compound  case  functional  remark  result
decomposition of HCOOH* to COOH* + H* on the (110) surface of molybdenum precovered with ethylbenzene at 1.7 molecules per square nanometer  1.75 nm² cell, PhEt: ethylbenzene  RPBE//rev-vdW-DF2  not checked against measurements; the search may have missed a lower arrangement of the layer  ΔE_rxn (species adsorbed separately) -0.67 eV
beta-Si3N4 (0001) with 6.0 OH and 6.0 NH groups per nm²  reaction O-H* + MoO2Br2 → O-MoO2Br* + HBr, 1.50 nm² cell  r2SCAN+rVV10  not checked against measurements; the slab has a lower form  energy of the adsorbed products relative to the separated reactants -0.14 eV; ΔE_rxn (separated reactants → separated products) 0.11 eV; desorption energy of the gaseous by-product 0.25 eV
CH3CH2OH* + Cl* → CH3CH2O* + HCl* step on the (0001) surface of Ru  -  rev-vdW-DF2  not checked against measurements  ΔE_rxn (species adsorbed separately) 1.26 eV
*Rh(CH2CHCH2) → *Rh(CH2CHCH) + *H over Rh(111)  -  RPBE//rev-vdW-DF2  this method puts whole depositions too far uphill  ΔE_rxn (species adsorbed separately) 0.32 eV
amorphous SiO2 with 4.1 OH per nm²  reaction O-H* + BCl3 → O-BCl2* + HCl, 1.45 nm² cell  HSE06-D3(BJ)//r2SCAN+rVV10  not checked against measurements; one patch of a glass that a learned potential made; the slab has a lower form  energy of the adsorbed products relative to the separated reactants -0.83 eV; ΔE_rxn (separated reactants → separated products) -0.47 eV; desorption energy of the gaseous by-product 0.36 eV
SiCl2* dissociation to SiCl* + Cl* on the NiSi(111) surface exposing both Ni and Si  -  optB88-vdW//rev-vdW-DF2  not checked against measurements  ΔE_rxn (species adsorbed separately) -0.74 eV
*CH3CH → *CH2CH + *H over Cu(111)  -  optB88-vdW//rev-vdW-DF2  not checked against measurements  ΔE_rxn (species adsorbed separately) 0.16 eV
the reaction Ti(N(CH3)2)Cl* → TiCl* + N(CH3)2* on Si-terminated C54-TiSi2(111)  -  r2SCAN+rVV10//rev-vdW-DF2  this method puts whole depositions too far uphill  ΔE_rxn (species adsorbed separately) -0.03 eV
the reaction BHBr* → BH* + Br* on W(110)  -  r2SCAN+rVV10//rev-vdW-DF2  not checked against measurements  ΔE_rxn (species adsorbed separately) -1.02 eV
NO(ads) → N(ads) + O(ads) on Ir(111) with 9.7 O atoms per nm² preadsorbed  1.03 nm² cell  rev-vdW-DF2  not checked against measurements; the layer rearranges into a higher form than its reference, and a lower one may exist; the search may have missed a lower arrangement of the layer  ΔE_rxn (species adsorbed separately) 0.91 eV
loss of one H atom from adsorbed CH2NH to the surface, forming CHNH* and H*, on Al-terminated CuAl2(001) (θ phase)  -  RPBE//rev-vdW-DF2  not checked against measurements  ΔE_rxn (species adsorbed separately) 0.85 eV
reaction AlH(CH3CH(CH3)O)* → AlH* + CH3CH(CH3)O* on Al-terminated γ-TiAl(110)  -  optB88-vdW//rev-vdW-DF2  this method puts whole depositions too far uphill  ΔE_rxn (species adsorbed separately) 0.22 eV
chlorine-passivated (2×1) reconstruction of the silicon (001) surface, outside the reaction site  reaction SiHCl(g) → SiHCl* (addition to dangling bonds; the Si atom bridges the two sites) at the two atoms of one dimer (bare Ge and bare Ge), 2.36 nm² cell  rev-vdW-DF2//r2SCAN+rVV10  not checked against measurements  product energy referenced to the separated reactants -2.49 eV
borophosphosilicate glass (Si28B6P4O75, B:P:Si = 3:2:14)  reaction P=O + H2O → P(OH)-OH of one molecule with one P=O bond, at one 1.45 Å bond picked as typical, with the attacked P bonded to O at 1.45, O at 1.56, O at 1.57 and O at 1.61 Å, and the double bond's O to 1 P  PBE0-D3(BJ) on r2SCAN+rVV10 geometries  the same calculation in r2SCAN+rVV10 missed its lab check on reaction energies; the glass is a bond-switching model  energy of the product minus that of the free molecule plus the empty glass -0.04 eV
the reaction Al(N(CH3)2)3* + ScCp2Cl* → Al(N(CH3)2)3Cl* + ScCp2* on Al/Sc-terminated Al3Sc(111)  -  rev-vdW-DF2  this method puts whole depositions too far uphill  ΔE_rxn (species adsorbed separately) -0.01 eV
Si(001)-2×1, otherwise covered with H, at +3.0% in-plane strain  reaction Cl* + H* → HCl(g) (recombinative desorption) with one atom from each of two neighbouring top atoms that aren't dimerised (SiH-Cl and SiH-H), 2.51 nm² cell  ωB97M-V//r2SCAN+rVV10  not checked against measurements  energy change of reaction, final state = separated products 1.10 eV; reaction energy ΔE before by-product desorption, products adsorbed 0.95 eV; desorption energy of the gaseous product 0.15 eV
dissociation of adsorbed Ta(CH3)2 into adsorbed Ta(CH3) and CH3 on the Al-terminated Al3Ta(110) surface  -  optB88-vdW//rev-vdW-DF2  this method puts whole depositions too far uphill  ΔE_rxn (species adsorbed separately) 0.49 eV
the reaction Ni(Cp)* → Ni* + (Cp)* on Al/Ni-terminated NiAl(110) precovered with 2.1 I per nm²  0.94 nm² cell  rev-vdW-DF2  this method puts whole depositions too far uphill  ΔE_rxn (species adsorbed separately) 1.01 eV
reaction SiH3SiHSiH3* → SiH3SiH* + SiH3* on Mo/Si-terminated tetragonal MoSi2(110)  -  r2SCAN+rVV10//rev-vdW-DF2  not checked against measurements; an adsorbate has partly split  ΔE_rxn (species adsorbed separately) 0.11 eV
surface dissociation step O2(ad) → 2 O(ad) on nickel(111)  -  RPBE//rev-vdW-DF2  not checked against measurements  ΔE_rxn (species adsorbed separately) -3.09 eV
the reaction Mo((CH3)3CN)2* → Mo(CH3C(CH2)(CH3)N)((CH3)3CN)* + H* on Mo/N-terminated β-Mo2N(001)  -  RPBE//rev-vdW-DF2  this method puts whole depositions too far uphill; the program warned about an electronic state  ΔE_rxn (species adsorbed separately) 0.20 eV